Compound, Space group, System, Method, Remark, Result
Mg2ZnO3, I4/mmm, "Li substituting for Mg, under +1.6% of biaxial strain in the (001) plane, 25% Li", DFT-LDA, doubtful, net spin moment of the cell 0.130 μB; largest spin moment on one atom 0.019 μB
Sn4SiCGe4, "Imm2, No. 44", -, DFT (PBEsol), -, density 5.614 g/cm³; mean distance to the nearest neighbour 2.403 Å; lattice constant a 3.999 Å; lattice constant b 20.77 Å; lattice constant c 5.739 Å; mean distance from Si to its nearest neighbour 2.179 Å
ordered PdSe0.75S1.25, "R3, No. 146", -, DFT (r2SCAN), doubtful: it includes the strain energy of another functional's geometry, energy of formation -0.3 eV per atom
VTiO4(100) slab, "Cmmm, No. 65", 13.0 Å thick film, DFT (PBE), -, work function 5.7 eV
Sn3SiGe2O12, "P2, No. 3", -, SevenNet-0 (machine-learned potential), -, highest zone-centre vibration of the computed cell 1016 cm⁻¹
SnSi2Ge3(100) slab, "I-4m2, No. 119", H-capped slab of thickness 8.1 Å, DFT (PBE), -, electron affinity 3.4 eV
Ga2CS(11-20) slab, "R3m, No. 160", 3.5 Å thick film, HSE06@PBE, -, electron affinity 3.6 eV
ordered Mg0.5Zn0.5O(11-20) slab, "P3m1, No. 156", 6.5 Å thick film, DFT (PBEsol), -, electron affinity 3.6 eV